1. monoclinic HfO₂, Os atom occupying a Hf lattice site, net spin 3 μB at charge +1 and 2 μB at charge 0: DFT-r2SCAN (remark: the host also self-traps holes; such energies were too low in their lab check) Eem for hole capture at q = 0 (vertical, if radiative) 1.34 eV, vertical valence-band-to-defect transition energy, initial charge +1 2.86 eV